{"compound": "a parallel bilayer of MoGe2N4 sliding from AbBcBbA BcCaCcB to AbBcBbA CaAbAaC stacking", "system": "sites lettered from the bottom, anions in capitals", "method": "LDA", "remark": "not checked against measurements", "2D elastic constant C11 of one layer [N/m]": 472.9, "2D elastic constant C12 of one layer [N/m]": 156.1}